Simulation summary

compound & symmetry & functional & result \\
\hline
V2CrPd9 & P4/mmm & r2SCAN meta-GGA & unscreened plasma frequency 3.44 eV; rms Fermi velocity ⟨v_F²⟩^(1/2) 2.68 ×10⁵ m/s; ρ·λ 12.6 ×10⁻¹⁶ Ω m²; minimum plasma energy ħω_p 2.60 eV; Drude plasma energy (maximum over directions) 3.79 eV; resistivity × MFP along the best axis 10.6 ×10⁻¹⁶ Ω m² \\
Hf$_2$TiNi$_3$PdAs$_4$ & Pm, no. 6 & r2SCAN meta-GGA & unscreened plasma frequency 0.89 eV; rms Fermi velocity ⟨v_F²⟩^(1/2) 1.96 ×10⁵ m/s; ρ·λ 130 ×10⁻¹⁶ Ω m²; minimum plasma energy ħω_p 0.48 eV; Drude plasma energy (maximum over directions) 1.17 eV; resistivity × MFP along the best axis 73.8 ×10⁻¹⁶ Ω m² \\
Sn6P2TeSe3 & C2/m & r²SCAN+rVV10 & unscreened plasma frequency 4.41 eV; rms Fermi velocity ⟨v_F²⟩^(1/2) 7.14 ×10⁵ m/s; ρ·λ 19.3 ×10⁻¹⁶ Ω m²; minimum plasma energy ħω_p 4.02 eV; Drude plasma energy (maximum over directions) 4.60 eV; resistivity × MFP along the best axis 17.6 ×10⁻¹⁶ Ω m² \\
MnRhPtZn & F-43m & r2SCAN meta-GGA & unscreened plasma frequency 3.59 eV; rms Fermi velocity ⟨v_F²⟩^(1/2) 4.08 ×10⁵ m/s; ρ·λ 19.1 ×10⁻¹⁶ Ω m² \\
Ti-Mn-Rh compound Ti$_2$MnRh & Fm$\bar{3}$m, no. 225 & r2SCAN meta-GGA & unscreened plasma frequency 3.15 eV; rms Fermi velocity ⟨v_F²⟩^(1/2) 4.66 ×10⁵ m/s; ρ·λ 25.1 ×10⁻¹⁶ Ω m² \\
C15 ScIr2 & Fd-3m & r2SCAN meta-GGA & unscreened plasma frequency 2.79 eV; rms Fermi velocity ⟨v_F²⟩^(1/2) 2.72 ×10⁵ m/s; ρ·λ 20.0 ×10⁻¹⁶ Ω m² \\
Ta$_2$SiH & I4/mcm, no. 140 & r2SCAN meta-GGA & unscreened plasma frequency 4.70 eV; rms Fermi velocity ⟨v_F²⟩^(1/2) 5.13 ×10⁵ m/s; ρ·λ 13.6 ×10⁻¹⁶ Ω m²; minimum plasma energy ħω_p 4.20 eV; Drude plasma energy (maximum over directions) 5.56 eV; resistivity × MFP along the best axis 9.86 ×10⁻¹⁶ Ω m² \\
Sc-Hf-Al compound Sc$_2$HfAl$_9$ & P4/mmm, no. 123 & r2SCAN meta-GGA & unscreened plasma frequency 5.34 eV; rms Fermi velocity ⟨v_F²⟩^(1/2) 7.79 ×10⁵ m/s; ρ·λ 15.6 ×10⁻¹⁶ Ω m²; minimum plasma energy ħω_p 5.28 eV; Drude plasma energy (maximum over directions) 5.37 eV; resistivity × MFP along the best axis 14.9 ×10⁻¹⁶ Ω m² \\
Fe-Ni-Pd compound FeNi$_5$Pd$_2$ & I4/mmm, no. 139 & r2SCAN meta-GGA & unscreened plasma frequency 5.70 eV; rms Fermi velocity ⟨v_F²⟩^(1/2) 4.90 ×10⁵ m/s; ρ·λ 9.34 ×10⁻¹⁶ Ω m²; minimum plasma energy ħω_p 5.16 eV; Drude plasma energy (maximum over directions) 5.95 eV; resistivity × MFP along the best axis 8.14 ×10⁻¹⁶ Ω m² \\
Hf3GeB & Cmcm & r2SCAN meta-GGA & unscreened plasma frequency 3.35 eV; rms Fermi velocity ⟨v_F²⟩^(1/2) 3.93 ×10⁵ m/s; ρ·λ 18.2 ×10⁻¹⁶ Ω m²; minimum plasma energy ħω_p 2.60 eV; Drude plasma energy (maximum over directions) 4.45 eV; resistivity × MFP along the best axis 10.7 ×10⁻¹⁶ Ω m² \\
Sc-Hf-Co compound Sc$_5$HfCo$_6$ & Cmmm, no. 65 & r2SCAN meta-GGA & unscreened plasma frequency 4.39 eV; rms Fermi velocity ⟨v_F²⟩^(1/2) 5.69 ×10⁵ m/s; ρ·λ 15.1 ×10⁻¹⁶ Ω m²; minimum plasma energy ħω_p 4.27 eV; Drude plasma energy (maximum over directions) 4.53 eV; resistivity × MFP along the best axis 14.0 ×10⁻¹⁶ Ω m² \\
Mg-In-Sn compound MgIn$_2$Sn$_3$ & Cmmm, no. 65 & r2SCAN meta-GGA & unscreened plasma frequency 7.25 eV; rms Fermi velocity ⟨v_F²⟩^(1/2) 11.0 ×10⁵ m/s; ρ·λ 10.8 ×10⁻¹⁶ Ω m²; minimum plasma energy ħω_p 5.90 eV; Drude plasma energy (maximum over directions) 8.29 eV; resistivity × MFP along the best axis 8.69 ×10⁻¹⁶ Ω m² \\
Ti-Cr-Tc compound Ti$_4$CrTc$_5$ & P4/mmm, no. 123 & r2SCAN meta-GGA & unscreened plasma frequency 5.54 eV; rms Fermi velocity ⟨v_F²⟩^(1/2) 4.69 ×10⁵ m/s; ρ·λ 8.53 ×10⁻¹⁶ Ω m²; minimum plasma energy ħω_p 4.37 eV; Drude plasma energy (maximum over directions) 6.05 eV; resistivity × MFP along the best axis 7.42 ×10⁻¹⁶ Ω m² \\
Pd-Cu-In compound Pd$_{12}$Cu$_6$In & R$\bar{3}$, no. 148 & r2SCAN meta-GGA & unscreened plasma frequency 3.46 eV; rms Fermi velocity ⟨v_F²⟩^(1/2) 3.10 ×10⁵ m/s; ρ·λ 18.1 ×10⁻¹⁶ Ω m²; minimum plasma energy ħω_p 3.00 eV; Drude plasma energy (maximum over directions) 4.22 eV; resistivity × MFP along the best axis 12.8 ×10⁻¹⁶ Ω m² \\
Cs$_2$NpIr$_3$O$_{12}$ (cesium neptunium iridium oxide) & R$\bar{3}$m, no. 166 & r2SCAN meta-GGA & unscreened plasma frequency 1.71 eV; rms Fermi velocity ⟨v_F²⟩^(1/2) 2.41 ×10⁵ m/s; ρ·λ 44.7 ×10⁻¹⁶ Ω m²; minimum plasma energy ħω_p 0.86 eV; Drude plasma energy (maximum over directions) 2.00 eV; resistivity × MFP along the best axis 34.4 ×10⁻¹⁶ Ω m² \\
V-Co-Ni compound VCoNi & Cmcm, no. 63 & r2SCAN meta-GGA & unscreened plasma frequency 2.41 eV; rms Fermi velocity ⟨v_F²⟩^(1/2) 2.43 ×10⁵ m/s; ρ·λ 22.8 ×10⁻¹⁶ Ω m²; minimum plasma energy ħω_p 1.09 eV; Drude plasma energy (maximum over directions) 3.16 eV; resistivity × MFP along the best axis 14.1 ×10⁻¹⁶ Ω m² \\
Heusler InAu$_2$Ce & - & r2SCAN meta-GGA & unscreened plasma frequency 4.54 eV; rms Fermi velocity ⟨v_F²⟩^(1/2) 5.72 ×10⁵ m/s; ρ·λ 14.2 ×10⁻¹⁶ Ω m² \\
Mg3Cu8Ga & R3m & r2SCAN meta-GGA & unscreened plasma frequency 6.04 eV; rms Fermi velocity ⟨v_F²⟩^(1/2) 7.07 ×10⁵ m/s; ρ·λ 10.6 ×10⁻¹⁶ Ω m²; minimum plasma energy ħω_p 5.77 eV; Drude plasma energy (maximum over directions) 6.55 eV; resistivity × MFP along the best axis 9.12 ×10⁻¹⁶ Ω m² \\
Sc-Ni-Pt-In compound ScNiPtIn & F$\bar{4}$3m, no. 216 & r2SCAN meta-GGA & unscreened plasma frequency 4.21 eV; rms Fermi velocity ⟨v_F²⟩^(1/2) 4.87 ×10⁵ m/s; ρ·λ 14.4 ×10⁻¹⁶ Ω m² \\
Ag$_6$IrF$_{12}$ (silver iridium fluoride) & R$\bar{3}$, no. 148 & r2SCAN meta-GGA & unscreened plasma frequency 0.58 eV; rms Fermi velocity ⟨v_F²⟩^(1/2) 0.73 ×10⁵ m/s; ρ·λ 114 ×10⁻¹⁶ Ω m²; minimum plasma energy ħω_p 0.49 eV; Drude plasma energy (maximum over directions) 0.62 eV; resistivity × MFP along the best axis 101 ×10⁻¹⁶ Ω m² \\
Ti-Ag-Zn compound TiAgZn$_4$ & P6/mmm, no. 191 & r2SCAN meta-GGA & unscreened plasma frequency 4.95 eV; rms Fermi velocity ⟨v_F²⟩^(1/2) 5.55 ×10⁵ m/s; ρ·λ 11.9 ×10⁻¹⁶ Ω m²; minimum plasma energy ħω_p 4.44 eV; Drude plasma energy (maximum over directions) 5.83 eV; resistivity × MFP along the best axis 9.31 ×10⁻¹⁶ Ω m² \\
Y$_6$CO$_2$N$_3$ & C2/m, no. 12 & r2SCAN meta-GGA & unscreened plasma frequency 3.66 eV; rms Fermi velocity ⟨v_F²⟩^(1/2) 7.45 ×10⁵ m/s; ρ·λ 27.7 ×10⁻¹⁶ Ω m²; minimum plasma energy ħω_p 3.51 eV; Drude plasma energy (maximum over directions) 3.93 eV; resistivity × MFP along the best axis 24.2 ×10⁻¹⁶ Ω m² \\
Zr$_2$TiZnC (zirconium titanium zinc carbide) & P4/mmm, no. 123 & r2SCAN meta-GGA & unscreened plasma frequency 1.61 eV; rms Fermi velocity ⟨v_F²⟩^(1/2) 2.31 ×10⁵ m/s; ρ·λ 51.0 ×10⁻¹⁶ Ω m²; minimum plasma energy ħω_p 1.29 eV; Drude plasma energy (maximum over directions) 1.75 eV; resistivity × MFP along the best axis 47.3 ×10⁻¹⁶ Ω m² \\
monoclinic Y₂FeCoGe₂C & Cm, monoclinic & r2SCAN meta-GGA & unscreened plasma frequency 1.95 eV; rms Fermi velocity ⟨v_F²⟩^(1/2) 2.34 ×10⁵ m/s; ρ·λ 34.0 ×10⁻¹⁶ Ω m²; minimum plasma energy ħω_p 1.59 eV; Drude plasma energy (maximum over directions) 2.17 eV; resistivity × MFP along the best axis 27.9 ×10⁻¹⁶ Ω m² \\
VRh6Ga & P4/mmm & r2SCAN meta-GGA & unscreened plasma frequency 4.76 eV; rms Fermi velocity ⟨v_F²⟩^(1/2) 3.98 ×10⁵ m/s; ρ·λ 9.75 ×10⁻¹⁶ Ω m²; minimum plasma energy ħω_p 3.90 eV; Drude plasma energy (maximum over directions) 5.13 eV; resistivity × MFP along the best axis 8.46 ×10⁻¹⁶ Ω m² \\
Sr$_3$Pd$_4$Ge$_4$ (strontium palladium germanide) & Immm, no. 71 & r2SCAN meta-GGA & unscreened plasma frequency 3.85 eV; rms Fermi velocity ⟨v_F²⟩^(1/2) 5.35 ×10⁵ m/s; ρ·λ 18.8 ×10⁻¹⁶ Ω m²; minimum plasma energy ħω_p 2.38 eV; Drude plasma energy (maximum over directions) 4.76 eV; resistivity × MFP along the best axis 12.9 ×10⁻¹⁶ Ω m² \\
Nb-Cu-Sn compound Nb$_5$CuSn$_3$ & P6$_3$/mcm, no. 193 & r2SCAN meta-GGA & unscreened plasma frequency 2.46 eV; rms Fermi velocity ⟨v_F²⟩^(1/2) 3.03 ×10⁵ m/s; ρ·λ 27.2 ×10⁻¹⁶ Ω m²; minimum plasma energy ħω_p 2.26 eV; Drude plasma energy (maximum over directions) 2.82 eV; resistivity × MFP along the best axis 20.8 ×10⁻¹⁶ Ω m² \\
YScB12 & P4/mmm & r2SCAN meta-GGA & unscreened plasma frequency 4.62 eV; rms Fermi velocity ⟨v_F²⟩^(1/2) 7.29 ×10⁵ m/s; ρ·λ 17.6 ×10⁻¹⁶ Ω m²; minimum plasma energy ħω_p 4.34 eV; Drude plasma energy (maximum over directions) 4.75 eV; resistivity × MFP along the best axis 16.5 ×10⁻¹⁶ Ω m² \\
Ni-Pt-Al compound NiPt$_9$Al$_2$ & P4/mmm, no. 123 & r2SCAN meta-GGA & unscreened plasma frequency 4.49 eV; rms Fermi velocity ⟨v_F²⟩^(1/2) 3.51 ×10⁵ m/s; ρ·λ 9.60 ×10⁻¹⁶ Ω m²; minimum plasma energy ħω_p 3.85 eV; Drude plasma energy (maximum over directions) 4.77 eV; resistivity × MFP along the best axis 8.52 ×10⁻¹⁶ Ω m² \\
YAu3Al7 & R-3c & r2SCAN meta-GGA & unscreened plasma frequency 3.53 eV; rms Fermi velocity ⟨v_F²⟩^(1/2) 6.92 ×10⁵ m/s; ρ·λ 28.8 ×10⁻¹⁶ Ω m²; minimum plasma energy ħω_p 2.11 eV; Drude plasma energy (maximum over directions) 4.06 eV; resistivity × MFP along the best axis 22.5 ×10⁻¹⁶ Ω m² \\
V-Rh compound VRh$_3$ & P6$_3$/mmc, no. 194 & r2SCAN meta-GGA & unscreened plasma frequency 5.08 eV; rms Fermi velocity ⟨v_F²⟩^(1/2) 4.83 ×10⁵ m/s; ρ·λ 9.67 ×10⁻¹⁶ Ω m²; minimum plasma energy ħω_p 4.96 eV; Drude plasma energy (maximum over directions) 5.31 eV; resistivity × MFP along the best axis 8.96 ×10⁻¹⁶ Ω m² \\
La-Pt-Cu-Sn compound La$_2$Pt$_4$CuSn$_3$ & P$\bar{4}$m2, no. 115 & r2SCAN meta-GGA & unscreened plasma frequency 4.01 eV; rms Fermi velocity ⟨v_F²⟩^(1/2) 5.35 ×10⁵ m/s; ρ·λ 17.6 ×10⁻¹⁶ Ω m²; minimum plasma energy ħω_p 2.53 eV; Drude plasma energy (maximum over directions) 4.57 eV; resistivity × MFP along the best axis 13.6 ×10⁻¹⁶ Ω m² \\